Simulation summary

NaCu2VS4 [P-42m], +2.4% uniaxial strain along [110], other dimensions held; r²SCAN (remark: doubtful); hole mass (harmonic mean over directions): 0.851 m_e
C2H8IN [C2/m]; LDA; hole mass (harmonic mean over directions): 1.626 m_e
SiC [P3m1], +2% uniaxial strain along [1-100]; PBEsol+D3(BJ); hole mass (harmonic mean over directions): 0.559 m_e [lab value: SiC (6H, P63mc): hole mass 1 m_e (p-type, Hall measurements)]
higher manganese silicide Mn4Si7, -1.6% uniaxial strain along [001]; PBEsol; hole mass (harmonic mean over directions): 1.832 m_e; energy relative to the unstrained cell: 3.433 meV/atom; uniaxial stress, positive in tension: -5.987 GPa
Na2CdBr4 [Cmmm], -0.75% uniaxial strain along [001]; mTASK (remark: doubtful); hole mass (harmonic mean over directions): 1.894 m_e
C16H30Si2 [P-1]; LDA; hole mass (harmonic mean over directions): 3.282 m_e
beta-Bi2O3, -1% biaxial strain in the (001) plane; PBEsol; hole mass (harmonic mean over directions): 4.368 m_e; energy relative to the unstrained cell: 1.073 meV/atom; mean in-plane stress, positive in tension: -0.676 GPa
In2YAl2N5 [I-4m2]; r2SCAN+rVV10; hole mass (harmonic mean over directions): 0.769 m_e